With r2SCAN molecular dynamics, we obtain for one impact of a neutral 25 eV Ar atom on monolayer of MoS2 (incident along the normal, aimed at a point 0.1 Å from the middle of the widest gap between the top atoms, on a line that passes 1.73 Å from S at the top and 1.87 Å from S at the top, slab at 0 K, depths below the host's highest atom, negative above it) (remark: one trajectory, not a mean) a projectile depth after 80.6 fs of 0.59 Å, a projectile depth after 164.8 fs of 0.62 Å, a projectile depth after 261.8 fs of -0.71 Å, a projectile depth after 307.9 fs of -2.52 Å and a projectile depth after 334.2 fs of -3.72 Å.
Calculations on polar orthorhombic (Pca21) Hf0.5Zr0.5O2 with S on 3.12% of the anion sites (stress-free, one quasi-random Hf16Zr16O62S2 cell) with HSE06 hybrid DFT yield an orientationally averaged static dielectric constant, clamped cell of 23.7, an ε11^S (static, a = long axis) of 21.0, an ε22^S (static) of 25.1 and an εc at fixed strain (static, polar axis) of 24.9.
With harmonic transition-state theory on optB88-vdW//rev-vdW-DF2, we obtain for the reaction cyclo[CH2CH2CH2CH2CHCH]* → cyclo[CH2CH2CH2CHCHCH]* + H* on Ru(0001) (remark: the same calculation in rev-vdW-DF2 missed its lab check on barriers) a log10 of the rate constant of the forward reaction in s⁻¹ at 200 °C of 12.1, a log10 of the rate constant of the forward reaction in s⁻¹ at 300 °C of 12.3, a log10 of the rate constant of the forward reaction in s⁻¹ at 400 °C of 12.4, a log10 of the reverse rate constant in s⁻¹ at 300 °C, per site at unit coverages of 6.4 and a log₁₀ of the surface reaction probability per collision from the gas phase at 300 °C of 0.0.
With r2SCAN + Boltzmann transport with a constant relaxation time, we obtain for YNiAl (#189) (r2SCAN structure) (remark: this method missed its lab check on Hall coefficients for a constant mean free path; a component's sign depends on the scattering that is assumed; so anisotropic that a polycrystal's value can lie far from the mean) an ordinary Hall coefficient R0 at 295 K in a weak field parallel to a (negative for electron-like carriers) of 2.15 ×10⁻¹⁰ m³/C, a low-field ordinary RH (295 K, H ∥ c) of 0.479 ×10⁻¹⁰ m³/C and a directionally averaged low-field Hall coefficient R0 at T = 295 K of 1.59 ×10⁻¹⁰ m³/C.
Calculations on polar orthorhombic (Pca21) Hf0.25Zr0.75O2 with Gd on 12.5% of the cation sites and compensating vacancies on 3.12% of the O sites (stress-free, one quasi-random Zr21Hf7Gd4O62 cell) with r2SCAN+rVV10 (remark: the polar phase is strongly distorted; a more distorted form of the stress-free polar phase is lower) yield an average Bader charge per Gd atom of 2.21 e, an average Bader charge per Zr atom of 2.68 e, an average Bader charge per Hf atom of 2.72 e and an average Bader charge per O atom of -1.36 e.
Calculations on the (211) surface of NiSi2 (Fm-3m) with r2SCAN+rVV10//rev-vdW-DF2 (remark: not checked against measurements) yield a vacuum work function of 5.0 eV. When NiSi2 (Fm-3m) is measured, the work function is 5.03 eV.
Calculations on the third transition state in the aqueous cleavage of the Al-O bond of Al(OH)2(H2O)-OSi(OH)3 (a cluster model of a silicate of Al) by NH3 (3 further explicit waters, etchant at 1 mol/L, a path on which the metal first binds the new group; at this point: Al-O breaks) with B3LYP-D4/C-PCM yield a distance between the central Al and the leaving O of 2.795 Å and an imaginary frequency (absolute value) of 79 cm⁻¹.
With HSE06 on r2SCAN geometries, we obtain for a Ga atom (bonded to 5 O; 3.87 Å from the defect) at interstitial H (charge -1; as H on metal; nearest metals Zn at 1.6 Å, In at 1.9 Å, In at 3.0 Å, Zn at 3.3 Å and Zn at 3.3 Å) in amorphous In-Ga-Zn-O (In:Ga:Zn = 2:2:1) (remark: such values missed their lab check; a learned potential made the glass; usually not the lowest form at this charge; includes a lasting rearrangement of the glass) a ⁷¹Ga quadrupole coupling C_Q (eQV_zz/h) of 27.9 MHz.
With r2SCAN meta-GGA, we obtain for interstitial O near the interface of amorphous Al2O3 on amorphous InGaZn4O7 (2.5 Å into the amorphous InGaZn4O7 from interface 2, bonded to 3 In at charge 0, bonded to 3 In at charge -2) (remark: one site in one model; shallow levels aren't counted; includes a wider rearrangement of the stack; the defect moves or rebonds away from this site) a thermodynamically stable charge state with EF at the valence band maximum of amorphous InGaZn4O7 of 0.00 e and a thermodynamically stable charge state for EF at the a-InGaZn4O7 CBM of -2 e.
Calculations on the initial complex formed between WOCl4 and CH3OH in the gas phase before protolytic cleavage to WO(CH3O)Cl3 and HCl (singlet) with r2SCAN-D4//ωB97X-D3(BJ) (remark: not checked against measurements) yield a H_rel (298 K, separated reactants as zero) of -69.5 kJ/mol.
Calculations on one Co atom on free-standing monolayer h-BN with a single N vacancy with rev-vdW-DF2 on r2SCAN+rVV10 geometries (remark: not checked against measurements; leaving the opening costs more) yield a top-to-bottom penetration barrier (Eb) from the as-landed adsorbed state of 3.04 eV and an energy barrier for penetration through the sheet from below, measured from the landing site of 3.04 eV.
With r2SCAN+rVV10, we obtain for Ge-alloyed polar Pca2₁ Hf0.5Zr0.5O2 with Ge on 6.25% of cation sites (clamped to the polar phase's (001) plane at 0% biaxial strain, in its own lowest orientation, one quasi-random Hf15Zr15Ge2O64 cell) an average Bader charge per Ge atom of 2.52 e, an average Bader charge per Hf atom of 2.73 e, an average Bader charge per Zr atom of 2.69 e and an average Bader charge per O atom of -1.35 e.